First-principles data

With HSE, we obtain for the (001) face of chromium tetraphosphide (CrP$_4$) in C2/c (10.6 Å thick layer) (remark: doubtful) a work function φ of 5.10 eV.
With HSE, we obtain for a neutral Si-on-Co antisite (Si$_{\mathrm{Co}}$) (12-fold site) in Co$_6$ZrSi$_4$ in P$\bar{6}$m2 (cell size N$_{atoms}$ = 33) an electronic density of states near the Fermi level (within about 0.4 eV) of 0.309 states/eV per atom.
Calculations on MnRh$_2$Al$_3$ in P4/mmm with GGA-PBEsol yield a ΔH$_f$ of -0.80 eV per atom.
With GGA-PBEsol, we obtain for Sb replacing Al (Sb$_{\mathrm{Al}}$) in B1 aluminium nitride (1 in every 27 substituted) an energy of substitution of 8.67 eV.